Computed values

| Formula | Case | Method | Remark | Result |
|---|---|---|---|---|
| amorphous InGaZnO<sub>4</sub> with a low mass density of 4.75 g cm⁻³ | In atom (bonded to 4 O; 3.39 Å from the defect) at interstitial H (charge -1; as H on metal; nearest metals Zn at 1.7 Å, In at 1.8 Å, Zn at 2.9 Å, In at 3.2 Å and Ga at 3.3 Å) | r²SCAN | such values missed their lab check, which had only other elements; a learned potential made the glass; usually not the lowest form at this charge; the sign means little, as η is near 1 | C_Q(¹¹⁵In) 218 MHz; quadrupolar asymmetry 0.96 |
| hydroxylated α-cristobalite SiO<sub>2</sub>(101) (single silanols, 4.9 OH/nm²) | band of the antisymmetric Ru-C stretch of CH bonded to two C and Ru (one mode per cell) at the reacting site after the step O-H* + RuCp2 → O-Ru(C5H5)* + CpH, in-plane cell area of 1.6 nm² | r2SCAN+rVV10 | the product may have lower forms | mean bond distance of the stretching bonds 2.087 angstrom; axial component of the bond's Cartesian interatomic force constant 9.7 eV/Å²; contribution of the assigned motion to the band 70 % |